Compound, Space group, Theory, Remark, NiSn4–NiPb4 mixing energy (I4/mmm endmembers as reference) [meV atom⁻¹]
NiSn3Pb, "C2221, No. 20", rev-vdW-DF2, doubtful: it includes the strain energy of another functional's geometry, 9.170